At the DFT (r2SCAN) level, Ti_i in amorphous HfAl2O5 (charge state +4, ground-state site in each structural model, averaged over models) (remark: this method missed its lab check; a learned potential made the glass) shows a nearest-neighbour distance from Ti of 1.79 Å.